Computed values

fluorinated wurtzite ZnO(10-10) with 11.9 F per nm², surface Zn atom (bonded to O and 2 F, and to O of the adsorbate; 0.3 Å below the adsorbate-free surface's top heavy atom) beside intact adsorbed acetylacetone (enol), 0.75 nm⁻² coverage; HSE06 ΔSCF on r²SCAN+rVV10 geometries (remark: its lab check passed, but had no case like this; the surface is metastable, as it has a lower form; at best metastable, as a reacted form is lower; a bond of the surface opens); core-level Zn 2p3/2 binding-energy shift (relative to the substrate's own line): 0.60 eV
α-cristobalite SiO2(101) surface with 4.9 single silanol groups per nm², Zn atom (in C6H18SbSi2Zn; bonded to Sb, and to O of the surface) of the adsorbed product of the step O-ZnCl* + Sb(SiMe3)3 → O-Zn(Sb(SiMe3)2)* + SiMe3Cl (earlier: ZnCl2 binds at O-H and loses Cl as HCl), 0.61 nm⁻² coverage; r²SCAN ΔSCF on r²SCAN+rVV10 geometries (remark: not checked against measurements; the product may have lower forms; less sure, as electrons probably drifted into a level that the hole pulls down); core-level Zn 2p3/2 binding-energy shift (relative to Zn bonded to 2 Cl in gaseous ZnCl2): -2.86 eV; final-state (screening) part of the Zn 2p3/2 shift (relative to Zn bonded to 2 Cl in gaseous ZnCl2): -1.50 eV
pristine copper (111) substrate, Zn atom (bonded to 2 C, and to 2 Cu of the surface) of intact adsorbed ZnEt2, 0.67 nm⁻² coverage; PBEsol ΔSCF on r²SCAN+rVV10 geometries (remark: not checked against measurements; at best metastable, as a reacted form is lower); core-level Zn 2p3/2 binding-energy shift (relative to Zn bonded to 2 C in gaseous ZnEt2, after adding the adsorbate-free surface's work function): -2.29 eV
OH-terminated amorphous InGaZnO4 (6.9 OH nm⁻²), Zn atom (bonded to 2 C, and to O of the surface) of intact adsorbed ZnEt2, 0.43 nm⁻² coverage; PBEsol ΔSCF on r²SCAN+rVV10 geometries (remark: not checked against measurements; one small patch, and a learned potential made the glass; the surface is metastable, as it has a lower form); core-level Zn 2p3/2 binding-energy shift (relative to Zn bonded to 2 C in gaseous ZnEt2): -2.04 eV